First-principles data

1. orthorhombic C5H11NO (Fdd2, #43): hybrid DFT (HSE06) calculated bandgap energy 6.17 eV
2. orthorhombic Zr2Ga2Al (Fdd2, #43): DFT (r2SCAN) NN Ga–Al separation 2.54 Å, NN Zr–Ga separation 2.83 Å